Simulation summary

| Compound | Case | Method | Remark | Result |
|---|---|---|---|---|
| initially clean Si(111)-(2×2) adatom–rest-atom surface after adsorption of 15.6 H atoms per nm² | reaction H(g) → H(surface), lateral cell area of 1.53 nm² | HSE06//r2SCAN+rVV10 | r2SCAN+rVV10 missed its lab check on metals; a rebuilt layer, which a real surface needn't reach | mean reaction energy (from zero up to this coverage) -2.79 eV |
| F-covered Al(111) at a coverage of 29.0 F atoms/nm², starting from the clean surface | reaction HF(g) → F(surface) + 1/2 H2(g), lateral cell area of 0.83 nm² | rev-vdW-DF2//r2SCAN+rVV10 | r2SCAN+rVV10 missed its lab check; a rebuilt layer, which a real surface needn't reach | mean reaction energy (from zero up to this coverage) -1.97 eV |
| rearranged form of amorphous Si3N4 with F and NH, after replacing 5.2 N per nm² by 3 F each | reaction N(surface) + 3/2 F2(g) → 3 F(surface) + 1/2 N2(g), lateral cell area of 1.16 nm² | rev-vdW-DF2//r2SCAN+rVV10 | not checked against measurements; a rebuilt layer, which a real surface needn't reach; its edge-sharing tetrahedra may be unusually reactive; one patch of a glass that a learned potential made | mean reaction energy (from zero up to this coverage) -10.37 eV |
| Cl-covered Mo(100) at a coverage of 20.2 Cl atoms/nm², starting from the clean surface | reaction HCl(g) → Cl(surface) + 1/2 H2(g), lateral cell area of 0.79 nm² | r2SCAN+rVV10 | this method missed its lab check; a rebuilt layer, which a real surface needn't reach; r2SCAN+rVV10's magnetism here may be an artefact | mean reaction energy (from zero up to this coverage) -1.05 eV |
| originally adsorbate-free amorphous Al2O3 following an uptake of 5.4 HCl per nm² | reaction HCl(g) → HCl(surface, split or whole), lateral cell area of 1.11 nm² | RPBE//r2SCAN+rVV10 | not checked against measurements; a rebuilt layer, which a real surface needn't reach; one patch of a glass that a learned potential made | mean reaction energy (from zero up to this coverage) -0.97 eV; mean reaction energy (from 2.7 per nm² up to this coverage) -0.47 eV |
| F-covered Cu(111) at a coverage of 1.5 F atoms/nm², starting from the clean surface | reaction F(g) → F(surface), lateral cell area of 0.66 nm² | RPBE//r2SCAN+rVV10 | r2SCAN+rVV10 missed its lab check | mean reaction energy (from zero up to this coverage) -3.41 eV |
| initially bare amorphous HfO2, after replacing 5.0 O per nm² by 2 Br each | reaction O(surface) + Br2(g) → 2 Br(surface) + 1/2 O2(g), 1.20 nm² cell | HSE06//r2SCAN+rVV10 | not checked against measurements; a rebuilt layer, which a real surface needn't reach; one patch of a glass that a learned potential made | mean reaction energy (from zero up to this coverage) 0.47 eV |
| rearranged form of amorphous SiO2 with OH, after adsorbing 0.7 HCl per nm² | reaction HCl(g) → HCl(surface, split or whole), 1.45 nm² cell | r2SCAN+rVV10 | not checked against measurements; one patch of a glass that a learned potential made | mean reaction energy (from zero up to this coverage) -0.49 eV |
| HCl-treated bixbyite In2O3(111) (bare before treatment, 1.7 HCl/nm² adsorbed) | reaction HCl(g) → HCl(surface, split or whole), lateral cell area of 1.78 nm² | rev-vdW-DF2//r2SCAN+rVV10 | not checked against measurements | mean reaction energy (from zero up to this coverage) -2.31 eV; mean reaction energy (from 0.6 per nm² up to this coverage) -2.25 eV |
| H-covered Ni(111) at a coverage of 1.6 H atoms/nm², starting from the clean surface | reaction 1/2 H2(g) → H(surface), lateral cell area of 0.62 nm² | RPBE//r2SCAN+rVV10 | r2SCAN+rVV10 missed its lab check | mean reaction energy (from zero up to this coverage) -0.36 eV |
| initially bare Si0.5Ge0.5(100), with buckled dimers (p(2×2)), after adsorbing 3.3 Br per nm² | reaction HBr(g) → Br(surface) + 1/2 H2(g), lateral cell area of 1.23 nm² | RPBE//r2SCAN+rVV10 | r2SCAN+rVV10 missed its lab check on metals; one random arrangement of the alloy | mean reaction energy (from zero up to this coverage) -1.31 eV |
| initially bare cubic TaN(100), after replacing 2.6 N per nm² by O | reaction N(surface) + H2O(g) + 1/2 H2(g) → O(surface) + NH3(g), lateral cell area of 0.77 nm² | RPBE//r2SCAN+rVV10 | not checked against measurements; a rebuilt layer, which a real surface needn't reach; r2SCAN+rVV10's magnetism here may be an artefact; the starting surface has a lower form | mean reaction energy (from zero up to this coverage) -1.68 eV; mean reaction energy (from 1.3 per nm² up to this coverage) -1.85 eV |